Simulation summary

tetragonal MnCdS₂ (P4̄m2, #115)
functional: HSE06
remark: not the ground state
maximum atom-resolved spin moment: 4.526 μB
median ħω of optical transitions: 6.416 eV

cubic V₃Fe (Pm3̄n, #223), using the V₃Rh cell parameters
functional: optB86b-vdW
maximum atom-resolved spin moment: 0.000 μB